DFT results

According to HSE06 hybrid DFT, an N vacancy near the interface of SiO2 on Si3N4 (model 2) (2.2 Å from interface 2 in a-Si$_{3}$N$_{4}$, coordinated by 3 Si) (remark: one site in one model; a metastable level; the glass itself may hold the carrier; the defect moves or rebonds away from this site; this method missed its lab check) has a trap energy E$_{T}$ − E$_{V}$ for the -2/-3 transition, with respect to the a-Si$_{3}$N$_{4}$ valence band of 4.02 eV, an E$_{c}$ − E(-2/-3), amorphous Si$_{3}$N$_{4}$ of 0.42 eV, a trap energy E$_{T}$ − E$_{V}$ for the -2/-3 transition, with respect to the a-SiO$_{2}$ valence band of 6.64 eV and an E$_{c}$ − E(-2/-3), amorphous SiO$_{2}$ of 0.83 eV.